Computed values

Formula  Symmetry  System  Theory  Remark  Result
RbBaBr3  Pmmn  (100) surface, 7.3 Å film  HSE  -  E_surf 0.20 J/m²
Cs2PdBi2  Cmcm  (010) surface, 22.7 Å film  r²SCAN  -  E_vac − E_CBM 1.68 eV
La₄BiAs₂  P2₁/m, #11  point defect Pb_As, sublattice concentration 1/8  r²SCAN  -  lattice parameter a 4.467 Å; unit-cell edge length b 14.68 Å; cell length c 7.568 Å; mean distance between the dopant and its 6 nearest neighbours 3.190 Å; volumetric strain based on volume per atom 1.859 %
TiPSe  -  (001)-oriented film, ca. 12 Å thick, in the ordered crystal's own setting, outermost Se sites occupied by S  GGA-PBEsol  -  electron work function 5.06 eV
LaZn₄  Cmcm, #63  (110) surface, d_slab = 10.6 Å  HISS  -  average DOS within approximately ±0.2 eV of the Fermi level 0.497 states/eV per atom
ScVFe₂  P4/mmm, #123  (110) surface, d_slab = 8.2 Å  r²SCAN  doubtful: a missing or small moment may come from starting with too little spin, or none  E_surf 2.31 J/m²
Cd₃ZnS₂Te₂  P3m1, #156  (112̄0) surface, d_slab = 4.3 Å  GGA-PBEsol  -  VBM depth below vacuum 5.84 eV
W₂MoCo₃  Pmm2, #25  (110) surface, d_slab = 4.3 Å  HSE  doubtful: it includes the strain energy of another functional's geometry  E_surf 2.56 J/m²